{"compound": "Pt3SeS5", "space_group": "P3m1", "method": "rVV10", "remark": "without LO-TO splitting", "highest-frequency Γ mode without LO–TO splitting [1/cm]": 318}
{"compound": "BaP", "space_group": "C2/m", "method": "hybrid DFT (HSE06)", "theoretical band-gap energy [eV]": 0.41}